Simulation summary

According to DFT-HSE06, a thin film exposing the (10-10) face of V2Nb4C3 (t_film ≈ 9 Å, surface ∥ parent {11-20}_hex, W replacing the outermost Nb) has a theoretical band-gap energy of 0.00 eV.
At the r2SCAN+SOC level, the (010) surface of monoclinic Ga2La3Ge4 (space group No. 12) (8.5 Å slab) shows a near-Fermi-level density of states (DOS, window half-width ≈ 0.2 eV) of 0.407 states/eV per atom.
According to PBEsol+DMFT, tetragonal In5RhSc (space group No. 123) has a maximum dynamically screened moment of a d shell in the paramagnetic state of 0.017 μ_B and a largest unscreened (instantaneous) d-shell local moment of 1.112 μ_B.
According to DFT-HSE06, the point defect V_Sn^{0} (site 1 of 3) in monoclinic Sn3In2S7 (space group No. 11) (48 atoms per supercell, pure elements as reference) (remark: doubtful: it includes the strain energy of another functional's geometry) has an E_f of 1.26 eV.
At the MACE-MPA-0 (machine-learned potential) level, triclinic Ni2Ba2As2N (space group No. 2) shows an atomic volume of 21.4 Å3/atom.
At the DFT-r2SCAN level, the point defect As_Y^{0} in tetragonal ZrYAs (space group No. 139) (30-atom supercell) shows a near-Fermi-level density of states (DOS, window half-width ≈ 0.4 eV) of 0.759 states/eV per atom.
According to DFT-r2SCAN, P substituting for V in rutile VO2 (space group P42/mnm) (1 in 8) has a length of lattice vector a of 4.483 Å, a c-axis length of 2.824 Å, a ⟨d⟩ from the doped site to its 6 NNs of 1.726 Å and a ΔV_atom/V_atom of -2.691 %.
At the DFT-PBEsol level, the (110) surface of monoclinic V2In2O7 (space group No. 12) (10.3 Å slab) shows a maximum local spin moment of 0.000 μ_B.
At the GAM level, orthorhombic FeAs2O (space group No. 26) shows a theoretical energy gap between occupied and unoccupied states of 0.105 eV.
According to DFT-r2SCAN, the point defect W_Nb^{0} (site 3 of 3) in a sheet of WNb3Se8 (36-atom supercell) has a geometric thickness (center to center of the outermost atoms) of 3.431 Å, a mean radial displacement of the defect's first coordination shell (positive outward) of -0.040 Å and a largest displacement magnitude among host-lattice atoms of 0.202 Å.
According to ωB97X, Cl substituting for S in Rb4SSe (space group P4/mmm) (12.5% Cl) has a maximum local spin moment of 0.015 μ_B.
At the WC level, the (110) surface of cubic ZnPdZrMg (space group No. 216) (13.7 Å slab) shows a near-Fermi-level density of states (DOS, window half-width ≈ 0.2 eV) of 0.602 states/eV per atom.
At the DFT-r2SCAN level, orthorhombic GaAlCoIr2HfTi2 (space group No. 24) shows a near-Fermi-level density of states (DOS, window half-width ≈ 0.4 eV) of 0.675 states/eV per atom and a Ti2HfIr2CoAl2–Ti2HfIr2CoGa2 mixing energy (P-4m2 endmembers as reference) of 2.868 meV atom⁻¹.
At the DFT-HSE06 level, the (100) surface of orthorhombic AuV2S4 (space group No. 44) (7.8 Å slab) shows a theoretical band-gap energy of 0.00 eV.
At the BEEF-vdW level, tetragonal Ag3Ti4 (space group No. 139) shows a near-Fermi-level density of states (DOS, window half-width ≈ 0.2 eV) of 0.673 states/eV per atom.
At the DFT-PBEsol level, the point defect Tl_i^{0} in rhombohedral TlGdS2 (space group No. 166) (28-atom supercell) shows a largest displacement magnitude among host-lattice atoms of 0.644 Å.
At the r2SCAN+rVV10 level, a neutral Sb vacancy (next to 1 Au, 1 Co and 2 Sb) in Co3AuSb12 (space group R-3) (32-atom cell) shows a near-Fermi-level density of states (DOS, window half-width ≈ 0.4 eV) of 0.351 states/eV per atom.
At the optB86b-vdW level, α-MoO3 shows a theoretical maximum bandgap in the neighbourhood of the Fermi energy of 2.007 eV and a theoretical energy gap between occupied and unoccupied states of 2.007 eV. In the lab, it shows an optical gap of 3.1 eV (α, orthorhombic, powder, 298 K, approximate, UV-Vis diffuse reflectance).
At the vdW-DF3-opt2 level, the point defect Ir_Sr in orthorhombic CuSr2O3 (space group No. 71) (1/10 substitution) (remark: doubtful: it includes the strain energy of another functional's geometry) shows a substitutional energy of 8.08 eV.
According to DFT-PBEsol, the point defect Ag_Au^{0} in trigonal Ag2AuMg3 (space group No. 164) (36-atom supercell) (remark: doubtful) has a near-Fermi-level density of states (DOS, window half-width ≈ 0.4 eV) of 0.265 states/eV per atom.
According to MACE-MPA-0 (machine-learned potential), orthorhombic Li2KSb (space group No. 59) has an E_form of -0.56 eV/atom.
At the DFT-PBEsol level, Bi substituting for Se (4-fold site) in Cr4TiSe8 (space group P-3m1) (1 in 16) shows a near-Fermi-level density of states (DOS, window half-width ≈ 0.4 eV) of 0.488 states/eV per atom, a spin polarization around the Fermi energy of 28.62 %, a M_tot per cell of 21.21 μ_B and a maximum local spin moment of 2.743 μ_B.
According to DFT-r2SCAN, the (11-20) surface of trigonal Au2TlKTe2 (space group No. 164) (4.7 Å slab) has a theoretical smallest direct gap of 0.662 eV.
At the r2SCAN+SOC level, tetragonal In6Rh (space group No. 123) shows a near-Fermi-level density of states (DOS, window half-width ≈ 0.4 eV) of 0.457 states/eV per atom.